Computed values

| Compound | System | Theory | Remark | Result |
|---|---|---|---|---|
| amorphous In-Ga-Zn oxide (In:Ga:Zn = 1:3:6) | O atom (neighbours Zn at 1.87 Å (which has 4 O), Zn at 1.90 Å (3 O), Zn at 1.91 Å (4 O); 2.73 Å from the defect) at an O vacancy (charge +1; the missing O was bonded to 4 Zn; nearest metals Zn at 1.9 Å, Zn at 2.0 Å, Zn at 2.8 Å, Zn at 2.9 Å and Zn at 3.2 Å) | LAK on r²SCAN geometries | a learned potential made the glass; this form is never the stable one in HSE06 | site-projected s spin magnetisation (PAW sphere) 0.006 electrons; l = 1 projected spin population in the atom's PAW augmentation sphere 0.070 electrons |
| amorphous indium gallium zinc oxide with an atomic ratio of In:Ga:Zn = 2:1:1 | O atom (bonded to 2 In and 1 Ga; 3.27 Å from the defect) at interstitial H (charge +1; as a hydroxyl; nearest metals In at 2.6 Å, Ga at 2.6 Å, In at 2.7 Å, Ga at 2.8 Å and In at 2.8 Å) | DFT (r2SCAN) | such values missed their lab check; a learned potential made the glass | C_Q(¹⁷O) 3.46 MHz; EFG tensor asymmetry 0.70 |